Within DD-RSH-CAM, monoclinic BeP2 (beryllium diphosphide) (space group C2/c) is found to have a calculated E_g^dir − E_g (DD-RSH-CAM) of 0.10 eV. monoclinic HfCu2Sr2S5 (space group C2/m) was studied in HSE06, where its calculated electronic band gap equals 1.06 eV.